According to DD-r²SCAN, the Br(O) defect in monoclinic hafnium(IV) oxide (O sublattice position coordinated by 3 Hf atoms, mean separation 2.08 Å, total spin magnetization 0 μB (charge state +5), 1 μB (charge state +4)) (remark: it has rearranged away from the named sites; a lower electronic state was found; one charge is never the lowest (negative U); an unsure charge correction; such values missed their lab check) has an E(q = +5, R_eq of q = +4) − E(q = +5, R_eq of q = +5) of 1.96 eV, a Huang–Rhys factor in charge state +5, starting from the geometry of charge state +4 of 32, an energy of the effective phonon mode at charge +5, 1D configuration coordinate for the +5/+4 transition of 59 meV, an E(q = +4, R_eq of q = +5) − E(q = +4, R_eq of q = +4) of 2.26 eV, a Huang–Rhys factor in charge state +4, starting from the geometry of charge state +5 of 70 and an energy of the effective phonon mode at charge +4, 1D configuration coordinate for the +5/+4 transition of 30 meV.